Calculated properties

| Crystal | Space group | System | Functional | Calculated lowest direct band-gap energy E_dir [eV] |
|---|---|---|---|---|
| Hf3ZrO8 | P-4m2 | -2.25% biaxial strain in the (100) plane, other dimensions held | PBE0-1/3 | 7.626 |